DFT results

Formula	Case	Method	Remark	d(O_ads–Hf_surf), shortest [Å]	d(H_ads–O_surf), shortest [Å]	Largest O-H bond stretch on adsorption [%]	Bader net charge of the adsorbate [e]
a-HfO₂ with a surface OH coverage of 6.7 per nm²	H2O adsorbed on a full inhibitor layer of butyl(dimethylamino)dimethylsilane (bound by SiMe2(nBu)(NMe2) + H* → SiC6H15* + C2H7N; 2.5 per nm²), supercell area of 1.19 nm²	r²SCAN+rVV10	one patch of a glass that a learned potential made	2.18	1.46	8	0.00